Calculated properties

Crystal & Space group & System & Theory & Remark & Result & measured \\
\hline
Ti$_{2}$TaIr (110) surface & #123 & 4.4 Å film & WC & - & D(E) averaged from about 0.2 eV below to about 0.2 eV above E$_{F}$ 1.089 states/eV per atom & - \\
SrZnOTe (100) surface & #36 & 8.5 Å film & r²SCAN+rVV10 & - & IP 5.1 eV & - \\
bismuth oxyselenide (001) surface & #15 & 5.7 Å film & GW (G0W0 from PBEsol) & - & theoretical lowest direct band-gap energy E$_{dir}$ 4.009 eV & - \\
Ta$_{2}$WAl & #123 & Ta$_\text{W}^{×}$ defect, 32-atom cell & HSE12s & - & D(E) averaged from about 0.4 eV below to about 0.4 eV above E$_{F}$ 0.447 states/eV per atom & - \\
Ti$_{2}$MoC$_{2}$Si & #187 & B$_\text{C}$ defect (next to 3 Mo and 3 Ti), 1 in 16 & GGA-PBEsol & doubtful: this method may have relaxed the cell to another structure than the given one & D(E) averaged from about 0.4 eV below to about 0.4 eV above E$_{F}$ 0.413 states/eV per atom & - \\
Ni$_{8}$CuAg$_{5}$ & #38 & - & MACE-MPA-0 (machine-learned potential) & - & polycrystalline shear modulus in the Voigt-Reuss-Hill approximation 52.70 GPa; E$_{Hill}$ 139.3 GPa; maximum zone-centre phonon frequency ω$_{max}$ of the modelled cell 235.1 cm⁻¹; ΔH$_{mix}$ relative to Ni$_{4}$Cu$_{3}$ (I4/mmm) and Ni$_{4}$Ag$_{3}$ (I4/mmm) 21.47 meV per atom; Voigt-Reuss-Hill Poisson ratio ν$_{VRH}$ 0.322; longitudinal wave velocity of the polycrystalline aggregate 4.623 km s⁻¹ & - \\
HfZrCo$_{2}$Ni$_{2}$In$_{2}$ & #115 & - & r²SCAN+rVV10 & - & D(E) averaged from about 0.4 eV below to about 0.4 eV above E$_{F}$ 0.287 states/eV per atom; near-E$_{F}$ spin polarization 34.87 %; highest spin magnetic moment among all atomic sites 1.582 Bohr magnetons & - \\
matlockite-type cerium oxychloride & - & - & GGA-PBEsol & - & unit-cell edge length a 3.972 Å; cell length c 6.819 Å & a = 4.08, c = 6.831 Å (PbFCl type) \\
Nb4CuGaC2 & P-6m2 & (11-20) surface, 7.8 Å film & HSE & - & D(E) averaged from about 0.2 eV below to about 0.2 eV above E$_{F}$ 0.388 states/eV per atom & - \\
MoNiSi (100) surface & #62 & 6.0 Å film & GGA-PBEsol & doubtful: this method may have relaxed the cell to another structure than the given one & D(E) averaged from about 0.2 eV below to about 0.2 eV above E$_{F}$ 0.822 states/eV per atom & - \\
LiRuBi$_{2}$O$_{6}$ & #14 & v$_\text{O}^{×}$ defect (4-fold site), 40-atom cell, from the pure elements & r²SCAN+D3(BJ)-ATM & not the ground state & E$_{form}$ 3.2 eV & - \\
Cs3TeO4F & P-43m & S substituting for O, 1 in 16 & r²SCAN & - & unit-cell edge length a 6.234 Å; ⟨d$_{NN}$⟩ at the dopant site 2.264 Å; relative variation of the volume per atom 2.590 % & - \\
TaSn$_{2}$S$_{4}$Se$_{2}$ & #164 & v$_\text{Ta}^{×}$ defect, 36-atom cell & HSE12s & - & D(E) averaged from about 0.4 eV below to about 0.4 eV above E$_{F}$ 0.254 states/eV per atom & - \\
Sn$_{7}$C & #215 & - & HSE & - & theoretical bandgap 0.0 eV & - \\
Y$_{3}$PS$_{2}$ & #164 & - & PET-OMat-S (machine-learned potential) & - & B$_{0}$ 88 GPa & - \\
MoVTe$_{4}$ & #164 & Al$_\text{V}$ defect, 1 in 6 & r²SCAN & doubtful: the moment doesn't fit the electron count, so bands are partly filled on this k-mesh & theoretical highest occupied to lowest unoccupied eigenvalue gap 0.000 eV & - \\